## Ag₂KCl₃ [#71]
PBEsol results
lowest optical phonon at the zone centre (negative if imaginary): -65.53 cm⁻¹
mean electronic relative permittivity: 4.110
long-wavelength refractive index (mean over directions): 2.027